PBEsol run on Ta2W, (110)-oriented film, around 9 Å thick, {611} surface in the parent cubic setting, substitutional Nb on the outermost W sites finished: DOS within ~0.2 eV of E_F = 1.006 states/eV per atom
BEEF-vdW run on CuAg3Ge2S6 (#1) finished: computed bandgap energy = 0.00 eV
r2SCAN run on Mo3Ir2Cu3 (#155), neutral Cu-site vacancy, supercell size: 32 atoms finished: mean outward relaxation of the nearest neighbours around the defect = -0.029 angstrom, largest displacement magnitude among host-lattice atoms = 0.199 angstrom
r2SCAN run on Hg2Zn3S4Se (#8) finished: a = 13.24 angstrom, lattice parameter b = 3.969 angstrom, unit cell dimension c = 9.821 angstrom
r2SCAN run on PbFe2SnO6(010) slab (#31), 11.0 Å thick film (remark: not the ground state; doubtful: it includes the strain energy of another functional's geometry) finished: surface formation energy = 0.70 J m-2
PBEsol run on Pt3Cu2(10-10) slab (#164), 9.4 Å thick film finished: E_vac − E_F = 5.18 eV
PBEsol run on V4NiPd2 (Cmmm) finished: cell volume per atom = 13.3 Å^3/atom
SG4 run on Zr5Ge3N (#193), B-for-N substitution, 1 out of 4 (remark: doubtful: it includes the strain energy of another functional's geometry) finished: energy of substitution = 2.75 eV
HSE12 run on C14 YbOs2, neutral Os-site vacancy (12-fold site), supercell size: 36 atoms finished: DOS within ~0.4 eV of E_F = 0.728 states/eV per atom
LDA run on Ga2SiTe (#122), P-for-Si substitution, 1 out of 8 (remark: doubtful: it includes the strain energy of another functional's geometry) finished: energy of substitution = -0.17 eV
r2SCAN run on ZrMo2Se4Te2, neutral Mo-site vacancy (next to 3 Se and 3 Te) in a sheet, supercell size: 27 atoms (remark: doubtful) finished: E_vac − E_F = 4.96 eV
HSE06 run on Ca2PdNiAs4 (#6) finished: DOS within ~0.4 eV of E_F = 0.299 states/eV per atom
rev-vdW-DF2 run on W5As4 (#87) (remark: doubtful: it includes the strain energy of another functional's geometry) finished: E_f = 0.04 eV per atom
optB88-vdW run on In3GaSe4 (#221) finished: cell volume per atom = 25.3 Å^3/atom
GAM run on Cu7Zn2 (P-62m), (10-10) surface, 12.0 Å film (remark: doubtful: it includes the strain energy of another functional's geometry) finished: surface formation energy = 1.18 J m-2
r2SCAN run on pyrochlore Sc2Si2O7, La-for-Sc substitution, 1 out of 8 finished: computed maximum bandgap in the neighbourhood of the Fermi energy = 4.421 eV, computed electronic gap between occupied and empty levels = 4.421 eV
LDA run on TaNb2VN4 (#187) (remark: doubtful: the average over energy may be far from the value at the Fermi level itself, and can even change the other way) finished: DOS within ~0.4 eV of E_F = 0.192 states/eV per atom
PBEsol run on Sr2Ir4InSb3 (#21), Ge-for-Sb substitution (4-fold site), 1 out of 9 finished: energy of substitution = 0.14 eV
PBEsol run on Au2Ag (Fddd), Cd substituting for Ag, 1 in 8 finished: energy of substitution = -0.41 eV
PBEsol run on MoPt5, (010)-oriented film, approximately 12 Å thick, with Ni on the outermost Pt sites finished: DOS within ~0.2 eV of E_F = 1.193 states/eV per atom
PBEsol run on Hg5SeTe4 (I-4), (100) surface, 10.2 Å film finished: E_vac − E_CBM = 4.18 eV
r2SCAN run on La6Ni4N6Sb3P (#38) finished: computed bandgap energy = 0.00 eV
r2SCAN run on BaPtZn3 (#107), neutral Zn-site vacancy (5-fold site), 25-site supercell, all Δμ = 0 relative to the elemental phases finished: formation energy = 0.25 eV
r2SCAN+SOC run on PtPd4Se8 (#166), Mo-for-Pd substitution (site 1 of 2), 6.25% Mo substitution finished: DOS within ~0.4 eV of E_F = 0.421 states/eV per atom